Simulation summary

An O atom (neighbours Zn at 2.09 Å (which has 5 O), Ga at 2.11 Å (5 O), In at 2.14 Å (5 O), In at 2.18 Å (5 O)) in am-InGaZnO$_4$ (defect-free, quenched sample 2, 1 eV broadening, energy scale calibrated to ZnO's measured peak) was studied in LAK with a full core hole on r²SCAN geometries (remark: not checked against measurements; a learned potential made the glass), where its absolute height of the 1st of 5 peaks in the oxygen K-edge absorption spectrum equals 0.88 Mb, its peak absorption cross section at the oxygen K edge (2nd peak out of 5) equals 0.91 Mb, its absolute height of the 3rd of 5 oxygen K-edge absorption peaks equals 0.75 Mb, its O K-edge XAS peak cross-section (peak 4 of 5) equals 0.64 Mb and its O K-edge XAS peak cross-section (peak 5 of 5) equals 0.43 Mb.